Task: estimate the LAK on r2SCAN geometries result for a Ga atom (with a share of the trapped electrons; neighbours O at 1.90, 1.91 and 1.98 Å; nearest metal Ga at 2.67 Å; 1.31 Å from the defect) at an O vacancy (charge 0; the missing O was bonded to 1 In and 2 Ga; nearest metals Ga at 1.3 Å, Ga at 1.7 Å, In at 2.5 Å, Ga at 3.1 Å and Ga at 3.4 Å) in In-Ga-Zn oxide (amorphous, 1:4:1 metal atomic ratio) (remark: such values missed their lab check; a learned potential made the glass; the sign means little, as η is near 1).
Answer: nuclear quadrupole coupling constant C_Q of ⁷¹Ga 28.1 MHz and electric field gradient asymmetry parameter 0.90

Task: estimate the HSE06 on r2SCAN geometries result for a Ga atom (with a share of the trapped electrons; neighbours O at 1.89, 1.91 and 2.00 Å; nearest metal In at 2.76 Å; 1.65 Å from the defect) at an O vacancy (charge 0; the missing O was bonded to 1 In, 2 Ga and 1 Zn; nearest metals Ga at 1.6 Å, In at 1.7 Å, Ga at 2.5 Å, Zn at 2.6 Å and In at 3.8 Å) in amorphous In-Ga-Zn oxide (In:Ga:Zn = 1:2:1) (remark: such values missed their lab check; a learned potential made the glass; the sign means little, as η is near 1).
Answer: nuclear quadrupole coupling constant C_Q of ⁷¹Ga -21.6 MHz and electric field gradient asymmetry parameter 0.98

Q: What does HSE06 on r2SCAN geometries give for a Ga atom (bonded to 4 O; 3.94 Å from the defect) at interstitial H (charge -1; as H on metal; nearest metals Ga at 1.8 Å, In at 2.0 Å, Ga at 2.9 Å, In at 2.9 Å and In at 3.0 Å) in amorphous-phase InGaZnO4 (remark: such values missed their lab check; a learned potential made the glass; usually not the lowest form at this charge)?
A: The nuclear quadrupole coupling constant C_Q of ⁷¹Ga is -28.6 MHz.

Q: What does LAK on r2SCAN geometries give for a Ga atom (bonded to 5 O at 1.83 to 2.06 Å) in In-Ga-Zn oxide (amorphous, 1:3:2 metal atomic ratio) (defect-free, melt-quenched sample 5) (remark: such values missed their lab check; a learned potential made the glass; the sign means little, as η is near 1)?
A: The nuclear quadrupole coupling constant C_Q of ⁷¹Ga is 9.2 MHz.

Task: estimate the LAK on r2SCAN geometries result for a Ga atom (bonded to 4 O; 1.82 Å from the defect) at an O vacancy (charge +2; the missing O was bonded to 2 Ga and 1 Zn; nearest metals Ga at 1.8 Å, Zn at 2.0 Å, Ga at 2.7 Å, Zn at 3.0 Å and Zn at 3.5 Å) in amorphous In-Ga-Zn oxide (In:Ga:Zn = 1:3:6) (remark: such values missed their lab check; a learned potential made the glass; includes a lasting rearrangement of the glass).
Answer: nuclear quadrupole coupling constant C_Q of ⁷¹Ga -22.3 MHz

Q: What does r2SCAN meta-GGA give for a Ga atom (bonded to 4 O at 1.82 to 1.93 Å) in amorphous Ga-Zn-O with Ga:Zn = 1:1 (defect-free, melt-quenched sample 1) (remark: such values missed their lab check; a learned potential made the glass)?
A: The nuclear quadrupole coupling constant C_Q of ⁷¹Ga is -23.0 MHz and the electric field gradient asymmetry parameter is 0.80.

Q: What does LAK on r2SCAN geometries give for a Ga atom (bonded to 5 O; 3.56 Å from the defect) at interstitial H (charge -1; as H on metal; nearest metals Zn at 1.6 Å, Zn at 2.0 Å, Ga at 2.5 Å, In at 3.2 Å and In at 3.2 Å) in In-Ga-Zn oxide (amorphous, 4:2:3 metal atomic ratio) (remark: such values missed their lab check; a learned potential made the glass; usually not the lowest form at this charge; the sign means little, as η is near 1)?
A: The nuclear quadrupole coupling constant C_Q of ⁷¹Ga is -6.0 MHz.

Q: What does HSE06 on r2SCAN geometries give for a Ga atom (bonded to 4 O; 3.65 Å from the defect) at interstitial H (charge -1; as a hydroxyl; nearest metals In at 2.8 Å, In at 2.8 Å, In at 2.9 Å, In at 3.0 Å and In at 3.1 Å) in In-Ga-Zn oxide (amorphous, 2:1:1 metal atomic ratio) (remark: such values missed their lab check; a learned potential made the glass; it may ionize in a larger cell; metals trap two of the electrons, and in HSE06 such forms are almost never as stable as charge +1; includes a lasting rearrangement of the glass)?
A: The nuclear quadrupole coupling constant C_Q of ⁷¹Ga is -12.3 MHz.

Q: What does LAK on r2SCAN geometries give for a Ga atom (bonded to 4 O; 2.62 Å from the defect) at interstitial H (charge -1; as H on metal; nearest metals In at 1.7 Å, Ga at 2.5 Å, Ga at 2.6 Å, Ga at 3.3 Å and Ga at 3.3 Å) in In-Ga-Zn oxide (amorphous, 2:2:1 metal atomic ratio) (remark: such values missed their lab check; a learned potential made the glass; the structure isn't a minimum in HSE06; usually not the lowest form at this charge)?
A: The nuclear quadrupole coupling constant C_Q of ⁷¹Ga is 34.9 MHz.

Task: estimate the HSE06 on r2SCAN geometries result for a Ga atom (with a share of the trapped electrons; neighbours O at 1.88, 1.88 and 1.94 Å; nearest metal In at 2.84 Å; 1.5 Å from the defect) at an O vacancy (charge 0; the missing O was bonded to 2 In and 1 Ga; nearest metals Ga at 1.5 Å, In at 1.8 Å, In at 2.5 Å, Ga at 3.4 Å and Zn at 3.5 Å) in In-Ga-Zn oxide (amorphous, 3:1:2 metal atomic ratio) (remark: such values missed their lab check; a learned potential made the glass).
Answer: nuclear quadrupole coupling constant C_Q of ⁷¹Ga -9.9 MHz and electric field gradient asymmetry parameter 0.37

Task: estimate the LAK on r2SCAN geometries result for a Ga atom (with a share of the trapped electrons; neighbours O at 1.83, 1.89 and 1.97 Å; nearest metal Ga at 2.45 Å; 1.73 Å from the defect) at an O vacancy (charge 0; the missing O was bonded to 3 Ga; nearest metals Ga at 1.3 Å, Ga at 1.7 Å, Ga at 3.0 Å, Ga at 3.2 Å and Ga at 3.3 Å) in amorphous Ga2O3 (remark: such values missed their lab check; a learned potential made the glass; includes a lasting rearrangement of the glass).
Answer: nuclear quadrupole coupling constant C_Q of ⁷¹Ga -34.8 MHz and electric field gradient asymmetry parameter 0.23

Task: estimate the HSE06 on r2SCAN geometries result for a Ga atom (bonded to 5 O; to 4 O without the defect; 2.51 Å from the defect) at interstitial H (charge -1; as a hydroxyl; nearest metals Ga at 2.5 Å, In at 2.7 Å, Ga at 2.8 Å, In at 3.0 Å and Zn at 3.1 Å) in In-Ga-Zn oxide (amorphous, 1:1:2 metal atomic ratio) (remark: such values missed their lab check; a learned potential made the glass; the structure isn't a minimum in HSE06; metals trap two of the electrons, and in HSE06 such forms are almost never as stable as charge +1; includes a lasting rearrangement of the glass).
Answer: nuclear quadrupole coupling constant C_Q of ⁷¹Ga -26.6 MHz